First-principles data

compound  case  functional  remark  Fermi contact term for ¹¹⁵In [MHz]  weakest principal hyperfine coupling to the indium-115 nucleus [MHz]  principal ¹¹⁵In hyperfine coupling constant of intermediate magnitude [MHz]  principal value of A(¹¹⁵In) with the largest magnitude [MHz]
a-InGaZnO4 (cooling rate 3 K/ps)  In atom (neighbours O at 2.07, 2.10, 2.14, 2.19 and 2.27 Å; nearest metal Zn at 3.02 Å; 4.21 Å from the defect) at an O vacancy (charge +1; the missing O was bonded to 1 In, 1 Ga and 1 Zn; nearest metals In at 1.8 Å, Ga at 2.2 Å, Zn at 2.2 Å, Zn at 2.8 Å and Ga at 3.0 Å)  HSE06 on r2SCAN geometries  not checked against measurements; a learned potential made the glass; it may ionize in a larger cell; this method's Ga and In couplings were 30 to 70% too small in two measured radicals; the isotropic part lacks core polarization; this form is never the stable one in HSE06  126  125  125  128
amorphous In-Zn mixed oxide with a molar In-to-Zn ratio of 1:1  In atom (neighbours O at 2.08, 2.11, 2.16, 2.21, 2.23 and 2.51 Å; nearest metal Zn at 3.00 Å; 3.27 Å from the defect) at interstitial H (charge 0; as H on metal; nearest metals Zn at 1.8 Å, Zn at 1.8 Å, In at 2.9 Å, In at 3.0 Å and Zn at 3.2 Å)  HSE06 on r2SCAN geometries  a learned potential made the glass; the structure isn't a minimum in HSE06; this method's Ga and In couplings were 30 to 70% too small in two measured radicals; the isotropic part lacks core polarization; this form is never the stable one in HSE06  -39.7  -39.0  -39.6  -40.5
amorphous In-Zn mixed oxide with a molar In-to-Zn ratio of 2:1  In atom (neighbours O at 2.02, 2.07, 2.10, 2.29 and 2.37 Å; nearest metal Zn at 2.78 Å; 2.72 Å from the defect) at an O vacancy holding one H (charge 0; as H on metal; the missing O was bonded to 3 In; nearest metals In at 2.0 Å, In at 2.0 Å, In at 2.7 Å, In at 3.4 Å and In at 3.5 Å)  DFT (r2SCAN)  not checked against measurements; a learned potential made the glass; it may ionize in a larger cell; this method's Ga and In couplings were 30 to 70% too small in two measured radicals; the isotropic part lacks core polarization; this form is never the stable one in HSE06  -48.8  -35.9  -55.0  -55.6
amorphous In-Ga-Zn oxide (In:Ga:Zn = 2:1:1)  In atom (neighbours O at 2.10, 2.12, 2.15, 2.30 and 2.44 Å; nearest metal Ga at 3.16 Å; 4.57 Å from the defect) at an O vacancy (charge +1; the missing O was bonded to 1 In, 1 Ga and 1 Zn; nearest metals Ga at 1.7 Å, In at 1.9 Å, Zn at 2.0 Å, Ga at 3.2 Å and Zn at 3.5 Å)  DFT (r2SCAN)  not checked against measurements; a learned potential made the glass; this method's Ga and In couplings were 30 to 70% too small in two measured radicals; the isotropic part lacks core polarization; this form is never the stable one in HSE06  155  148  149  167
amorphous In-Zn mixed oxide with a molar In-to-Zn ratio of 1:2  In atom (neighbours O at 2.10, 2.10, 2.10 and 2.26 Å; nearest metal Zn at 2.89 Å; 1.81 Å from the defect) with the most spin in its sphere at an O vacancy (charge +1; the missing O was bonded to 1 In and 3 Zn; nearest metals Zn at 1.7 Å, In at 1.8 Å, Zn at 2.2 Å, Zn at 2.7 Å and In at 3.2 Å)  HSE06 on r2SCAN geometries  not checked against measurements; a learned potential made the glass; it may ionize in a larger cell; this method's Ga and In couplings were 30 to 70% too small in two measured radicals; the isotropic part lacks core polarization; this form is never the stable one in HSE06  2155  2100  2103  2261